zircon-type ScVO4 (I41/amd) (gap: HSE06, wavelength: 221, period: 90, width: 27, height: 134) was studied in r2SCAN+U with the gap of HSE06, with independent particles, where its n (film, λ = 221 nm) equals 2.86 and its imaginary part of the film's refractive index at 221 nm equals 1.05.